Calculated properties

Ba<sub>2</sub>Cu<sub>4</sub>GaGe<sub>3</sub> (P-4m2) | r2SCAN | volume: 20.0 Å³/atom
Cs<sub>2</sub>I<sub>6</sub>InTl<sub>3</sub> (C2/m) | r²SCAN+rVV10 | electrons per atom (filled shells, Cs 5p): 6.0 | band centre from the valence band top (filled shells, Cs 5p): -7.93 eV | electrons per atom (filled shells, Tl 6s): 2.0 | band centre from the valence band top (filled shells, Tl 6s): -4.24 eV | electrons per atom (filled shells, Tl 6p): 0.9 | electrons per atom (filled shells, In 5s): 2.0